- Hf₂Ni₆Ga₅ [Pm3̄]: r²SCAN net magnetization 0.0 μB per atom